amorphous In-Ga-Zn oxide (In:Ga:Zn = 1:1:4), O atom (bonded to 1 Ga and 3 Zn; 3.28 Å from the defect) at an O vacancy (charge +2; the missing O was bonded to 2 In, 1 Ga and 1 Zn; nearest metals In at 1.9 Å, Zn at 2.0 Å, Ga at 2.4 Å, In at 2.6 Å and Zn at 3.2 Å) | DFT-r2SCAN (remark: not checked against measurements; a learned potential made the glass; without the cell's charged background, about 0.2 eV higher per unit of positive charge; with the core hole its sign may differ) | initial-state O 1s binding-energy shift (relative to its element's mean in the defect-free film): -0.30 eV | initial-state O 1s binding-energy shift (relative to the same atom without the defect): -0.34 eV
Ce-doped tetragonal ZrO2 (P42/nmc) with 12.5% of the cation sites substituted, coherent with the (111) plane of the polar phase at 0% biaxial strain, in its own most stable orientation, one SQS supercell (Zr28Ce4O64) | r²SCAN+rVV10 | density: 6.225 g/cm³ | effective polar phonon frequency: 212 cm-1